Simulation summary

[PBEsol] TaTiSi2 (R-3m), Vac_Si[0] center, 28-atom supercell: density of states within about 0.4 eV of the Fermi energy = 0.484 states/eV per atom